DFT results

Formula; System; Functional; Remark; Solute binding energy at the most stable site relative to a substitutional site in bulk HfO₂, negative if bound [eV]
Si substituting for Hf at the (-111) twin boundary in monoclinic HfO2; charge 0, one solute atom per 1.32 nm²; HSE; not checked against measurements; -1.54